Simulation summary

We ran HSE06 (partly with r2SCAN force constants) + T-matrix and Boltzmann transport on carbon substituting for arsenic (C_{As}) in ZB indium monoarsenide (charge -1, no free-carrier scattering, 1e20 defects/cm³) (remark: the same calculation in r2SCAN missed its lab check on dopants that give free carriers; the defect's scattering is probably a little low) and found that its lattice thermal conductivity at 300 K with defect scattering from force-constant changes only is 21.6 W/m-K.